DFT results

BaFe2Se4 (I4/m)
functional: r2SCAN
density ρ: 5.14 g/cm^3
atomisation energy per atom: 4.09 eV per atom

EuTaWO6 (P4mm)
functional: r2SCAN
density ρ: 8.45 g/cm^3
signed distance to the hull of all other phases (positive above): 44 meV/atom
atomisation energy per atom: 6.81 eV per atom
density of states at the Fermi level: 0.28 per eV per atom

La3S3Cl (R3c)
functional: r2SCAN
density ρ: 5.23 g/cm^3
signed distance to the hull of all other phases (positive above): 132 meV/atom
atomisation energy per atom: 5.53 eV per atom
density of states at the Fermi level: 0.75 per eV per atom

CaPb(BO3)2 (R-3)
functional: r2SCAN
density ρ: 5.20 g/cm^3
signed distance to the hull of all other phases (positive above): -11 meV/atom
atomisation energy per atom: 5.79 eV per atom

CuCrP2Se6 (R3)
functional: PBE
density ρ: 4.05 g/cm^3
signed distance to the hull of all other phases (positive above): -9 meV/atom
atomisation energy per atom: 3.27 eV per atom

SrCaCuH6 (P4/nmm)
functional: PBEsol
density ρ: 3.59 g/cm^3
density of states at the Fermi level: 0.29 per eV per atom

CaAl3 (Pm-3m), non-spin-polarized
functional: r2SCAN
density ρ: 2.56 g/cm^3
atomisation energy per atom: 3.36 eV per atom
density of states at the Fermi level: 0.27 per eV per atom

CsMn4Cl9 (I41/a)
functional: r2SCAN+U+rVV10
density ρ: 3.23 g/cm^3
signed distance to the hull of all other phases (positive above): 0 meV/atom
lab value: density 3.22 g/cm³ (X-ray density)

MoO3 (Cmcm)
functional: r2SCAN+rVV10
density ρ: 4.30 g/cm^3
signed distance to the hull of all other phases (positive above): 129 meV/atom
atomisation energy per atom: 5.60 eV per atom
lab value: MoO3 (orthorhombic, Pnma): density 4.71 g/cm³, cohesive energy 2136 kJ/mol (atomization energy at 0 K)

LiDyO2 (P21/c)
functional: HSE06
density ρ: 6.46 g/cm^3
signed distance to the hull of all other phases (positive above): 9 meV/atom

Gd3Cu3Sb4 (I-43d)
functional: r2SCAN
density ρ: 8.59 g/cm^3
signed distance to the hull of all other phases (positive above): -2 meV/atom
atomisation energy per atom: 4.22 eV per atom

La2MnFeO6 (R-3)
functional: r2SCAN+U
density ρ: 6.74 g/cm^3
signed distance to the hull of all other phases (positive above): 44 meV/atom

VO(PO4) (P4/n)
functional: r2SCAN+rVV10
density ρ: 3.51 g/cm^3
signed distance to the hull of all other phases (positive above): -90 meV/atom
atomisation energy per atom: 5.72 eV per atom

Fe2InSe2 (C2/m)
functional: r2SCAN
density ρ: 6.03 g/cm^3
signed distance to the hull of all other phases (positive above): 186 meV/atom
atomisation energy per atom: 3.61 eV per atom
density of states at the Fermi level: 0.17 per eV per atom

skippenite (Bi2TeSe2)
functional: r2SCAN+rVV10
density ρ: 7.55 g/cm^3
signed distance to the hull of all other phases (positive above): 41 meV/atom
atomisation energy per atom: 2.95 eV per atom
lab value: density 7.94 g/cm³ (tetradymite structure, from X-ray cell)

ZrCuSiAs (P4/nmm)
functional: r2SCAN
density ρ: 6.63 g/cm^3
signed distance to the hull of all other phases (positive above): 14 meV/atom
atomisation energy per atom: 4.95 eV per atom
density of states at the Fermi level: 0.16 per eV per atom